First-principles data

BLYP gives trigonal In2PAs(11-20) surface (P3m1) (6.3 Å slab) an ionisation energy of 5.1 eV.